DFT results

Compound & System & Theory & Remark & Result \\
\hline
β-Si$_3$N$_4$(0001) surface with 6.0 NH$_2$ and 6.0 NH groups per nm² & surface N atom (bonded to 2 Si, and to Al of the adsorbate; 1.4 Å below the adsorbate-free surface's top heavy atom) beside the adsorbed product of the step N-AlEt2* + NH3 → N-AlEt(NH2)* + C2H6 (earlier: AlEt3 monomer binds at N-H and loses Et as C2H6), adsorbate coverage of 0.67 per nm² & HSE06 ΔSCF on r2SCAN+rVV10 geometries & its lab check passed, but had no case like this; the product may have lower forms & core-level N 1s binding energy (from the vacuum level of the adsorbate-free surface, calibrated to one measured line) 399.97 eV; core-level N 1s binding-energy shift (relative to the substrate's own line) -0.47 eV \\
α-cristobalite SiO$_2$(101) surface with 4.9 single silanol groups per nm² & N atom (in C6H20InN3; bonded to 2 C and In; accepting an H bond from O) of reacted In(NMe2)3 (turned into C6H20InN3 (with H2 from the slab, on O)), adsorbate coverage of 0.61 per nm² & PBEsol ΔSCF on r2SCAN+rVV10 geometries & its lab check passed, but had no case like this; other products may be lower & core-level N 1s binding energy (from the vacuum level of the adsorbate-free surface, calibrated to one measured line) 404.25 eV \\